We ran optB86b-vdW on a freestanding sheet of MoSeTe (space group P63mc, no. 186) (3-layer slab) and found that its theoretical minimum direct energy gap is 0.344 eV.